{"compound": "W(110) (clean surface)", "system": "surface W atom (bonded to 10 W, and to O of the adsorbate; level with the adsorbate-free surface's top heavy atom; one of 3 alike) beside intact adsorbed HCOOH, surface coverage 0.88 nm⁻²", "method": "r2SCAN+rVV10", "shortest W-W bond distance [Å]": 2.68, "longest W-W bond distance [Å]": 3.34, "length of the W-O bond to the adsorbed species [Å]": 2.11}